DFT results

With r2SCAN meta-GGA, we obtain for C1 Hf1 Ti2 [Cmmm] an elastic shear modulus of 77 GPa and an E-modulus of 194 GPa.

With r2SCAN meta-GGA, we obtain for Hf1 Li4 Mg2 N8 Zr3 [R-3m] a calculated density of 5.55 g/cm^3, an E_compound − E_competing phases of 11 meV per atom and an energy of cohesion of 5.42 eV atom⁻¹.

Calculations on I3 Re1 [Pmmn] with r2SCAN+rVV10 yield an elastic shear modulus of 11 GPa and an E-modulus of 27 GPa.

With r2SCAN+rVV10, we obtain for Ca4 N1 Tl1 [Cmcm] a calculated density of 4.00 g/cm^3, an E_compound − E_competing phases of 13 meV per atom, an energy of cohesion of 3.36 eV atom⁻¹ and a N(E_F) of 0.38 per eV per atom.

With r2SCAN meta-GGA, we obtain for a (001)-oriented surface of O18 Ru8 Sr3 [C2/m] a surface energy γ of 0.79 J/m².

With r2SCAN meta-GGA, we obtain for Al1 La2 O6 Rh1 [R-3] a calculated direct gap E_g^dir of 2.03 eV.

With r2SCAN meta-GGA, we obtain for As2 In2 Sr1 [P6_3/mmc] a bulk elastic modulus of 50 GPa.

With HSE06 hybrid DFT, we obtain for pyrochlore La2Sn2O7 a calculated direct gap E_g^dir of 4.48 eV, a calculated band gap in the presence of spin-orbit coupling of 4.46 eV, a calculated density of 6.80 g/cm^3 and an E_compound − E_competing phases of -112 meV per atom. Experiment gives it a band gap of 4.5 eV (pyrochlore) and a band gap of 4.3 eV (pyrochlore).